DFT results

Calculations on Pd8Pt2Ga (C2/m, no. 12) with r2SCAN meta-GGA yield a resistivity ρ at 300 K of 23.3 uOhm cm. With r2SCAN meta-GGA, we obtain for Pt5InAs (P4/mmm, no. 123) a resistivity ρ at 300 K of 15.3 uOhm cm. Calculations on CsPt9AgGeSb2 (Amm2, no. 38) with r2SCAN meta-GGA yield a resistivity ρ at 300 K of 34.2 uOhm cm. With r2SCAN meta-GGA, we obtain for YZn3 (Pnma, no. 62) a resistivity ρ at 300 K of 36.6 uOhm cm.